Within r²SCAN, Hf5NbC6 [C2/m] is found to have a calculated band gap of 0.00 eV.
Within r²SCAN, MoZnGa2 [I4/mmm] is found to have a volume of 14.6 Å³ per atom.
Cd2Sn3O8 [P4_332] was studied in HSE06, where its formation energy equals -1.48 eV per atom.
PdSnSi22O48 [C2/m] was studied in r2SCAN0, where its density equals 4.71 g/cm³ and its energy above competing phases equals 162 meV/atom.
Within r²SCAN, Na2SrGeS4 [I-42m] is found to have a calculated band gap of 2.94 eV. In experiments on Na2SrGeS4 (trigonal), the band gap is 3.8 eV.
RbMg6AlGe3O13(OH)F [P-1] was studied in HSE06, where its calculated least direct gap equals 5.10 eV.
Mg2Hf5O12 [P-1] was studied in r²SCAN, where its volume equals 11.5 Å³ per atom.
The (211) surface of AgInZrSe2S2 [Imma] was studied in r²SCAN, where its surface energy equals 0.42 J/m².
Within r2SCAN+U, Co8(IO3F)(SO4)7 [Cm] is found to have a shear modulus of 32 GPa and a Young's modulus of 84 GPa.
Within HSE06+D3, TlHoSe2 [R-3m] (remark: 4f levels left out) is found to have a calculated least direct gap of 2.52 eV and a calculated band gap with spin-orbit coupling of 1.49 eV.
A (110) slab of AuAl [Pnma] was studied in LDA, where its work function equals 4.60 eV.
Within the study of adsorption in HSE06+D4 (starting from r2SCAN's structures), a (0001) slab of CdHfO3 [R-3] is found to have an adsorption energy of F by HSE06+D4 of 2.28 eV.